Within r2SCAN+rVV10//rev-vdW-DF2, the bond scission of adsorbed MoOF3 that gives MoF3* and O* on molybdenum (321) (remark: the same calculation in rev-vdW-DF2 missed its lab check) is found to have a forward barrier E_a,fwd, referenced to the adsorbed reactant of 0.68 eV.
Within harmonic transition-state theory on r2SCAN+rVV10//rev-vdW-DF2, the reaction cyclo[CH(SiI)CHCHCHCH]* → (Cp)* + SiI* on Sc/Si-terminated ScSi(010) (axes c < a < b) (remark: the same calculation in rev-vdW-DF2 missed its lab check on barriers; the path may rise further; a lower path, on which other bonds change too, may exist; the barrier may be far too high, as the path may not begin at the reactant's lowest pose; only an estimate, as no saddle converged) is found to have a log₁₀ of the forward rate constant k_f (s⁻¹) at 200 °C of 2.6, a log₁₀ of the forward rate constant k_f (s⁻¹) at 300 °C of 4.2 and a log₁₀ of the forward rate constant k_f (s⁻¹) at 400 °C of 5.3.
gaseous VMe4 (name: tetramethylvanadium) was studied in ωB97M-V//ωB97X-D3(BJ), where its weight of V-centered 3d orbitals in the relaxed anion's excess-electron orbital equals 94 %, its weight of H-centered 1s orbitals in the relaxed anion's excess-electron orbital equals 4 % and its root-mean-square radius of the excess electron's orbital at the optimized anion geometry equals 1.0 Å.
1/2[1-10](111) slip in gallium(III) phosphide (GaP) (F-43m) (shuffle-type slip, 10×10²⁰ h⁺/cm³ of free carriers) was studied in HSE06 on r2SCAN geometries (remark: not checked against measurements), where its unstable stacking energy, atoms relaxed laterally as well as along the fault normal equals 1414 mJ/m².
Within B2GP-PLYP-D3(BJ)//ωB97X-D3(BJ), F-atom loss on electron ionization of gaseous AlFBr (products: AlBr⁺ + F + 2 e⁻) (remark: not checked against measurements) is found to have a reaction threshold energy from thermochemistry at 0 K of 13.60 eV.
polar orthorhombic (Pca21) ZrO2 with Fe on 18.8% of the cation sites and compensating vacancies on 4.69% of the O sites (σ = 0, Zr26Fe6O61 SQS (one configuration), monodomain, direction 1 = longest axis, direction 3 = +P defined from the fluorite structure) was studied in hybrid DFT (HSE06) (remark: not checked against measurements), where its stress-form piezoelectric constant (e33) equals -2.25 C/m², its stress-form piezoelectric constant (e31) equals -2.51 C/m², its stress-form piezoelectric constant (e32) equals -2.08 C/m², its stress-form piezoelectric constant (e15) equals -0.41 C/m² and its stress-form piezoelectric constant (e24) equals 0.45 C/m².
The reaction C5HF6O2* + H* → Hhfac at a full inhibitor layer of hexafluoroacetylacetone (enol) (bound by Hhfac + NH2* → C5HO2F6* + NH3; 1.7 per nm²) on amorphous Si3N4 film surface with NH2 and NH site densities of 4.3 and 4.3 nm⁻², respectively (supercell area of 1.16 nm²) was studied in transition-state theory on rev-vdW-DF2//r2SCAN+rVV10 (remark: r2SCAN+rVV10 missed its lab check on layers' densities and losses; its edge-sharing tetrahedra may be unusually reactive; one patch of a glass that a learned potential made; the slab has a lower form), where its log10(net TOF / s⁻¹) at 150 °C, without competing reactions equals -28.5, its log10(net TOF / s⁻¹) at 250 °C, without competing reactions equals -20.5, its log10(net TOF / s⁻¹) at 350 °C, without competing reactions equals -15.1 and its log10(net TOF / s⁻¹) at 450 °C, without competing reactions equals -11.2.
The reaction O-[C3H9Si]* + Hf(NMe2)4 → O-Hf(NMe2)3* + [C3H9Si]NMe2 (Hf(NMe2)4 = tetrakis(dimethylamido)hafnium) at a full inhibitor layer of (dimethylamino)trimethylsilane (bound by SiMe3(NMe2) + H* → SiC3H9* + C2H7N; 2.7 per nm²), less one molecule per cell, on native oxide of molybdenum, modeled as amorphous MoO3 with 4.1 OH per nm² (1.46 nm² supercell, gas pressure 10 Pa) was studied in transition-state theory on optB88-vdW//r2SCAN+rVV10 (remark: not checked against measurements; a structure isn't fully relaxed; from a constrained structure, not a true saddle; its electronic state is in doubt; may be too low, as electrons probably enter the slab's coarsely sampled conduction band; one patch of a glass that a learned potential made; with estimated vibrations), where its log10(net TOF / s⁻¹) at 150 °C, without competing reactions equals -23.1, its log10(net TOF / s⁻¹) at 250 °C, without competing reactions equals -16.9 and its log10(net TOF / s⁻¹) at 350 °C, without competing reactions equals -14.6.
Within ωB97M-V//ωB97X-D3(BJ), the reactant complex of the gas-phase reaction HfCpCl3 + Si(NH2)4 → Hf(NH2)CpCl2 + SiCl(NH2)3 (singlet; second reactant: a molecular model of an amino group; surface modeled: silicon nitride) (remark: not checked against measurements) is found to have an enthalpy at 298 K with respect to the infinitely separated reactants of -130.7 kJ/mol.
Within r2SCAN+rVV10//rev-vdW-DF2, the reaction PH2* → PH* + H* on Rh(211) (remark: the same calculation in rev-vdW-DF2 missed its lab check; no saddle, as the path falls straight to the products; the slab's lower magnetic state isn't used; the top lies below the separated reactants or products) is found to have a barrier along the proposed path, relative to the adsorbed reactant of -0.15 eV.
An O atom (bonded to 3 In and 1 Zn at 2.08 to 2.29 Å) in amorphous In-Ga-Zn oxide (In:Ga:Zn = 4:1:1) (defect-free, quenched sample 3) was studied in DFT (r2SCAN) (remark: such values missed their lab check; a learned potential made the glass), where its ¹⁷O C_Q equals 3.06 MHz and its asymmetry parameter of the nuclear quadrupole interaction equals 0.32.
Within r2SCAN with HSE06 band edges, ruthenium at the hafnium position in zircon-type hafnium orthosilicate is found to have a maximum stable charge state of 2 e and a lowest stable charge state q of -4 e.
Within ωB97M-V//ωB97X-D3(BJ), gas-phase dissociative attachment (e + Ni(CO)3(PF3) → PF3 + Ni(CO)3⁻) (remark: not checked against measurements) is found to have a reaction threshold energy from thermochemistry at 0 K of 0.18 eV.
the gas-phase ion-pair formation e⁻ + CuCp(N2) → Cu(N2)⁺ + Cp⁻ + e⁻ was studied in r2SCAN-D4//ωB97X-D3(BJ) (remark: not checked against measurements), where its reaction threshold energy from thermochemistry at 0 K equals 9.05 eV.
Within B3LYP-D4/C-PCM with no outer waters, [Ag(C2H3O2)(H2O)2] in water (distorted T-shaped, singlet, ligand bound by 1 carboxyl O; ligand, in any protonation state: acetate) is found to have a bond length r(Ag–O) to the ligand's carboxyl group of 2.184 Å, a shortest Ag–O(aqua) bond length of 2.263 Å and a longest Ag–O(H2O) bond of 2.598 Å.
Within DFT (r2SCAN), a Ga atom (with a share of the trapped electrons; neighbours O at 1.88, 1.93 and 1.94 Å; nearest metal Ga at 2.47 Å; 2.36 Å from the defect) at interstitial H (charge -1; as a hydroxyl; nearest metals Ga at 2.4 Å, Ga at 2.4 Å, Zn at 2.9 Å, Ga at 2.9 Å and Ga at 3.3 Å) in amorphous Ga-Zn-O with Ga:Zn = 5:1 (remark: not checked against measurements; a learned potential made the glass; metals trap two of the electrons, and in HSE06 such forms are almost never as stable as charge +1; without the cell's charged background, about 0.2 eV higher per unit of positive charge; with the core hole its sign may differ) is found to have an initial-state contribution to the Ga 1s binding energy shift from the average over Ga atoms in the defect-free film of 0.22 eV and an initial-state ΔBE(Ga 1s) vs. the same atom without the defect of 0.49 eV.
Within transition-state theory on ωB97M-V//r2SCAN+rVV10, the reaction [C2H3O2]* + TiCl4 → Cl* + [C2H3O2]TiCl3 at a full inhibitor layer of acetic acid (bound by AcOH + OH* → C2H3O2* + H2O; 3.4 per nm²), less one molecule per cell, on amorphous SiO2 with 4.1 OH/nm² (1.45 nm² supercell, gas pressure 10 Pa) (remark: not checked against measurements; an unconfirmed saddle; one patch of a glass that a learned potential made; the slab has a lower form; with estimated vibrations) is found to have a log10(net TOF / s⁻¹) at 150 °C, without competing reactions of -6.1, a log10(net TOF / s⁻¹) at 250 °C, without competing reactions of -4.9 and a log10(net TOF / s⁻¹) at 350 °C, without competing reactions of -4.1.
Within r2SCAN-D4//PBE0-D3(BJ), gaseous RhBr (remark: spin-orbit coupling is treated only roughly; the program warned about an electronic state) is found to have a spin-state splitting E_BS-singlet − E_triplet of 36.2 kJ/mol.
Within rev-vdW-DF2, cyclo[CH(SiH2)CHCHCHCH]* on Si-terminated hexagonal MoSi2(10-11) is found to have a smallest bond length between Si of the adsorbate and Mo of the surface of 2.54 Å, a shortest Si_ads–Si_surf distance of 2.79 Å, a smallest bond length between H of the adsorbate and Mo of the surface of 1.82 Å, a smallest bond length between C of the adsorbate and Si of the surface of 1.96 Å, a maximum Si–H bond distance in the adsorbate of 1.76 Å and a d(Si–C) in the adsorbate of 1.93 Å.
tin-alloyed rutile TiO2 containing 1 Sn in place of Ti per 8 formula units (single-domain C2/m phase at 0 K, (110) thin film with -2% in-plane biaxial strain, axes as in undistorted rutile, a ≤ b, strain held fixed) was studied in DFT (LDA) (remark: the same calculation in r2SCAN+rVV10 missed its lab check; undoped rutile TiO2 comes out much too soft), where its minimum principal static relative permittivity equals 55.0, its principal static dielectric constant ε_2 (ε_1 ≤ ε_2 ≤ ε_3) equals 63.6 and its highest principal value of the static permittivity tensor equals 101.
Within B3LYP-D4/C-PCM, the first transition state in the aqueous cleavage of the Ga-As bond of GaCl2(H2O)-AsH2 (a cluster model of GaAs) by HCl (3 further explicit waters, etchant at 1 mol/L, its parts already together, a path on which the metal first binds the new group; at this point: Ga-Cl forms) is found to have a Ga–As distance to the leaving group of 2.438 Å, an abs(ν_imag) of 50 cm^-1, an interatomic distance r(Ga-Cl) for the developing bond of 2.650 Å and an angle between the incoming and leaving groups at the reaction center of 90 degrees.
Within r2SCAN+rVV10, a 180° ferroelectric domain wall lying in the (10-10) plane of wurtzite Al0.833Y0.167N (zigzag IDB* wall, 1 random configuration, cell size 216 sites) is found to have an a-axis length of the single-domain crystal of 3.224 Å and a monodomain lattice parameter c of 5.082 Å.
wurtzite-structure Al0.75Sc0.25N with 6.25% cation-site occupancy by silicon and 2.08% charge-compensating metal-site vacancies (zero stress, one Al32Sc12Si3N48 special quasirandom structure (SQS)) was studied in hybrid DFT (HSE06) (remark: not checked against measurements), where its a-axis lattice constant equals 3.214 Å and its unit-cell parameter c equals 4.992 Å.
One Kr atom in amorphous SiOCN containing 11 atomic percent hydrogen (modeled as Si40O40N18C10H14) (min.-energy site, 1 cell, d(center–nearest atom) = 2.8 Å in pristine glass, min. contact d(Kr···H) = 2.80 Å) was studied in rev-vdW-DF2 on r2SCAN+rVV10 geometries (remark: not checked against measurements; the glass is a bond-switching model), where its incorporation energy E_inc (free-gas reference, negative means bound) equals -0.32 eV.
A phosphorus substitutional in nickel (Ni) was studied in RPBE (remark: this method missed its lab check), where its relaxation volume equals -1.2 Å^3, its slope of the defect formation energy versus biaxial strain in the (111) plane (tensile positive) equals 19 meV/% and its formation energy change per unit tensile strain under [100] uniaxial stress equals 4 meV/%.
Within LC-ωPBE-D3(BJ)/SMD//B3LYP-D4, the aqueous cleavage of the Si-C bond of Si(CH3)3-CH3 (a cluster model of a low-k organosilicate) by acid hydrolysis with H3O⁺ (3 further explicit waters, etchant at 1 mol/L, dissociative path) (remark: this method missed its lab check; the change with temperature is unreliable; probably too high, as the hydronium must stay beside the bond) is found to have a log10(k_Eyring/s⁻¹) per bond at 80 °C with 1 mol/L etchant of -11.6 and a log10(k_Eyring/s⁻¹) per bond at 160 °C with 1 mol/L etchant of -8.6.
Within ωB97X-D3(BJ), gaseous FeI2(CO)2⁻ (quartet, anion of: dicarbonyldiiodoiron) is found to have a q_Hirshfeld(Fe) of -0.01 e, a Hirshfeld net atomic charge on each iodine of -0.43 e, a sum of the C and O Hirshfeld charges in each carbonyl ligand of -0.07 e, a Hirshfeld N_α − N_β for the Fe atom of 2.94, an unpaired spin population on each iodine from Hirshfeld analysis of 0.10 and a sum of the C and O Hirshfeld spin populations in each carbonyl ligand of -0.07.
Within r2SCAN+rVV10, the removal of one surface atom as SiCl4(g) on Cl/Si(100), coverage 10.2 Cl nm⁻², adsorbed on the clean p(2×2) buckled-dimer reconstruction (cell area 1.18 nm²) (remark: not checked against measurements; a rebuilt layer, which a real surface needn't reach; an upper bound) is found to have a removal energy at the easiest site found, with any ligands taken from the surface of 1.07 eV.
1/6[11-2](111) slip in silicon carbide (SiC) (F-43m) (glide-set plane, n-type with a carrier density of 10×10²⁰ cm^-3) was studied in DFT (r2SCAN), where its length of the slip vector, b equals 1.778 Å.
the Cs–W pair (neutral atoms, isolated) (Cs → W (at rest), vs. E_lab, classical scattering on the repulsive part of V(r), lowest state found) was studied in scalar-relativistic r2SCAN (remark: not checked against measurements), where its nuclear stopping cross section per target atom at a projectile energy of 172 eV equals 496 eV Å², its nuclear stopping cross section per target atom at a projectile energy of 517 eV equals 959 eV Å², its nuclear stopping cross section per target atom at a projectile energy of 1723 eV equals 1820 eV Å² and its nuclear stopping cross section per target atom at a projectile energy of 5169 eV equals 3070 eV Å².
An arsenic–arsenic defect pair (As_N–As_N) in gallium(III) nitride (GaN) (most favourable atomic arrangement for each defect charge) was studied in DD-r2SCAN (remark: not checked against measurements), where its relaxation volume in charge state 0 equals 34.0 Å^3, its dE_f/dε for biaxial strain in the (001) plane, tension positive, q = 0 equals -642 meV/%, its rate of change of the formation energy with uniaxial-stress tensile strain along [100], q = 0, lowest value over orientations equals -220 meV/% and its highest slope of formation energy vs. tensile strain among defect orientations, uniaxial stress along [100], charge 0 equals -209 meV/%.
the reaction SiH4* + Br* → SiH3* + HBr* on Si-terminated Mo3Si(110) was studied in harmonic transition-state theory on RPBE//rev-vdW-DF2, where its log10 k_fwd (s⁻¹ per site, unit coverages) at 200 °C equals 0.0, its log10 k_fwd (s⁻¹ per site, unit coverages) at 300 °C equals 2.3, its log10 k_fwd (s⁻¹ per site, unit coverages) at 400 °C equals 3.9 and its log10 of the reverse rate coefficient in s⁻¹ per surface site at 300 °C, for unit coverages of the reacting species equals 10.6.